Computed values

HSE06 predicts that a near-interface Si2O≡Si• center with added H in HfSiO4/Si(001) (distance from interface 2 0.6 Å, within Si, underside (001) face adjoining HfSiO4) (remark: one site in one model; a lower structure may be missing; this method missed its lab check) has an E_bind (E_F at Si VBM, relative to interstitial H at 7.9 Å depth in Si, positive = bound) of 1.72 eV, a binding energy relative to interstitial H at a depth of 7.9 Å in the Si (positive if bound) with the Fermi level at Si midgap of 2.66 eV and an E_bind w.r.t. interstitial H lying 7.9 Å into the Si (ε_F = E_CBM of Si, positive if exothermic) of 2.53 eV.